First-principles data

When near-interfacial V_O defect with one N atom added, a-Al₂O₃ on a-InGa₃Zn₂O₈ (z = 0.8 Å into amorphous InGa₃Zn₂O₈, with z = 0 at interface 2) is calculated with r2SCAN (remark: one site in one model; one charge is only metastable; the glass itself may hold the carrier; the passivant doesn't stay bonded at the defect; includes a wider rearrangement of the stack; an unsure charge correction; the same calculation in HSE06 missed its lab check), the thermodynamic charge-state transition energy (+4/+3) measured from the valence band top of amorphous InGa₃Zn₂O₈ is 1.99 eV.

We ran HISS on carbon on the oxygen site with added hydrogen near the interface of a-HfO₂ on a-InGa₃Zn₂O₈ (z = 1.9 Å into amorphous InGa₃Zn₂O₈, with z = 0 at interface 1) (remark: one site in one model; a metastable level in HSE06; the same calculation in HSE06 missed its lab check) and found that its thermodynamic charge-state transition energy (0/-1) measured from the valence band top of amorphous InGa₃Zn₂O₈ is 2.70 eV.